{"formula": "copper titanium oxide Cu3TiO4", "sg": "P2/m", "case": "(11-1) surface, terminated by O over O and Cu3Ti", "xc": "r²SCAN+U", "energy of the lowest unoccupied surface state below the CBM [eV]": 0.13, "azimuthally averaged tensile surface stress [N/m]": 2.6}
{"formula": "Mn2La2O3Se2 (101)", "sg": "I4/mmm", "case": "terminated by half a plane of MnO over La", "xc": "r²SCAN", "energy of the lowest unoccupied surface state below the CBM [eV]": 0.15, "azimuthally averaged tensile surface stress [N/m]": 1.2}
{"formula": "L-Mg2NF (100)", "case": "terminated by Mg2NF over Mg2NF", "xc": "r²SCAN", "energy of the lowest unoccupied surface state below the CBM [eV]": 0.53, "azimuthally averaged tensile surface stress [N/m]": 3.0}
{"formula": "gallium aluminum oxide GaAl3O6", "sg": "P-1", "case": "(001) surface, terminated by Al2O4 over GaAl", "xc": "r²SCAN", "energy of the lowest unoccupied surface state below the CBM [eV]": 0.21, "azimuthally averaged tensile surface stress [N/m]": 3.2}
{"formula": "Sr4LiSi4N8F (110)", "sg": "P4nc", "case": "terminated by half a plane of N over Si", "xc": "r²SCAN", "energy of the lowest unoccupied surface state below the CBM [eV]": 0.45, "azimuthally averaged tensile surface stress [N/m]": -0.5}
{"formula": "Ga7AlP8", "sg": "F-43m", "case": "(100) surface, ending in half a plane of Ga over 4 P", "xc": "r²SCAN", "energy of the lowest unoccupied surface state below the CBM [eV]": 0.61, "azimuthally averaged tensile surface stress [N/m]": -0.1}
{"formula": "aluminum tungsten oxide AlWO4", "sg": "Cmmm", "case": "(100) surface, terminated by O over AlWO2", "xc": "r²SCAN+U", "energy of the lowest unoccupied surface state below the CBM [eV]": 0.20, "azimuthally averaged tensile surface stress [N/m]": 2.9}
{"formula": "InBa2O3F (102)", "sg": "P4/nmm", "case": "terminated by O over In (out of InO), half a plane of Ba, O, O (out of InO) and F", "xc": "r²SCAN", "energy of the lowest unoccupied surface state below the CBM [eV]": 1.59, "azimuthally averaged tensile surface stress [N/m]": 0.8}
{"formula": "Ba2NiTeO6", "sg": "R-3m", "case": "(01-12) surface, ending in Ba over O", "xc": "r²SCAN+U", "energy of the lowest unoccupied surface state below the CBM [eV]": 0.16, "azimuthally averaged tensile surface stress [N/m]": 0.5}
{"formula": "lead titanium oxide PbTi2O5", "sg": "Pmmn", "case": "(001) surface, terminated by Pb over 2 O and 2 Ti", "xc": "r²SCAN", "energy of the lowest unoccupied surface state below the CBM [eV]": 0.59, "azimuthally averaged tensile surface stress [N/m]": 1.0}
{"formula": "Sr2MgH6", "sg": "P-3m1", "case": "(10-10) surface, ending in H over Sr", "xc": "r²SCAN", "energy of the lowest unoccupied surface state below the CBM [eV]": 0.86, "azimuthally averaged tensile surface stress [N/m]": 0.0}
{"formula": "MgB4", "sg": "Pnma", "case": "(101) surface, ending in B over Mg", "xc": "r²SCAN", "energy of the lowest unoccupied surface state below the CBM [eV]": 0.65, "azimuthally averaged tensile surface stress [N/m]": 1.0}
{"formula": "Fe2B2O5 (01-1)", "sg": "P-1", "case": "terminated by O over Fe", "xc": "r²SCAN+U", "energy of the lowest unoccupied surface state below the CBM [eV]": 0.42, "azimuthally averaged tensile surface stress [N/m]": 2.3}
{"formula": "Ca2NF (100)", "sg": "Fd-3m", "case": "terminated by Ca over NF", "xc": "r²SCAN", "energy of the lowest unoccupied surface state below the CBM [eV]": 0.57, "azimuthally averaged tensile surface stress [N/m]": 1.1}
{"formula": "Ti2Pd2InBi intermetallic", "sg": "I-42d", "case": "(101) surface, terminated by half a plane of Pd over TiBi, Pd and TiIn", "xc": "r²SCAN", "energy of the lowest unoccupied surface state below the CBM [eV]": 0.16, "azimuthally averaged tensile surface stress [N/m]": 1.6}
{"formula": "barium iron oxide BaFe4O7", "sg": "P6_3/m", "case": "(10-11) surface, terminated by O over O and Fe", "xc": "r²SCAN+U", "energy of the lowest unoccupied surface state below the CBM [eV]": 0.54, "azimuthally averaged tensile surface stress [N/m]": 0.5}
{"formula": "indium aluminum phosphide InAlP2", "sg": "P-4m2", "case": "(001) surface, terminated by half a plane of In over P", "xc": "r²SCAN", "energy of the lowest unoccupied surface state below the CBM [eV]": 0.59, "azimuthally averaged tensile surface stress [N/m]": 0.2}
{"formula": "K3HSe2O8 (100)", "sg": "C2/c", "case": "terminated by K over 2 O", "xc": "r²SCAN", "energy of the lowest unoccupied surface state below the CBM [eV]": 0.16, "azimuthally averaged tensile surface stress [N/m]": -0.1}
{"formula": "melilite CoSr2Si2O7 (100)", "case": "terminated by O over Sr", "xc": "r²SCAN+U", "energy of the lowest unoccupied surface state below the CBM [eV]": 0.82, "azimuthally averaged tensile surface stress [N/m]": 0.9}
{"formula": "BiTaO4", "sg": "P-1", "case": "(01-1) surface, ending in O over O and TaO", "xc": "r²SCAN", "energy of the lowest unoccupied surface state below the CBM [eV]": 0.37, "azimuthally averaged tensile surface stress [N/m]": 0.4}
{"formula": "Mg6Se5S (10-1)", "sg": "C2/m", "case": "terminated by Mg6Se5S over Mg6Se5S", "xc": "r²SCAN", "energy of the lowest unoccupied surface state below the CBM [eV]": 0.12, "azimuthally averaged tensile surface stress [N/m]": 1.5}
{"formula": "monoclinic CrKF3 (010)", "case": "terminated by half a plane of K over F", "xc": "r²SCAN+U", "energy of the lowest unoccupied surface state below the CBM [eV]": 0.16, "azimuthally averaged tensile surface stress [N/m]": -0.7}
{"formula": "BeSiAsP (010)", "sg": "Cc", "case": "terminated by SiAs over BeP", "xc": "r²SCAN", "energy of the lowest unoccupied surface state below the CBM [eV]": 0.63, "azimuthally averaged tensile surface stress [N/m]": 0.7}
{"formula": "ZnSiSb2", "sg": "I-42d", "case": "(001) surface, ending in half a plane of Sb over ZnSi", "xc": "r²SCAN+rVV10", "energy of the lowest unoccupied surface state below the CBM [eV]": 0.40, "azimuthally averaged tensile surface stress [N/m]": 0.8}